IGZO (space group P2/m), substitutional Li on the Zn site (Li_Zn), Ga and Zn ordered in rows, charge -1, atom: Ga with 5 O at 1.87 to 2.05 Å, 3.1 Å from the defect by PBEsol ΔSCF on r2SCAN geometries (remark: such values missed their lab check, which had only other elements) => Ga 2p XPS chemical shift relative to the defect-free host -0.45 eV